First-principles data

[r2SCAN+rVV10] Rb2SrTaO3N [Pc, No. 7]: formation energy = -2.17 eV per atom
[r2SCAN meta-GGA] Ac3Au3Sb4 [I-43d]: formation energy = -1.07 eV per atom
[r2SCANh] Lu15MgTi7VO40 [P1]: formation energy = -3.57 eV per atom
[r2SCAN meta-GGA] Y7H2O7F5 [P-1, No. 2]: formation energy = -3.72 eV per atom